Simulation summary

PET-MAD gives MgAgSb [F-43m] (temperature: 800) a maximum minus minimum axial CTE (300–800 K, uMLIP MD) of 0.0 ×10⁻⁶ K⁻¹.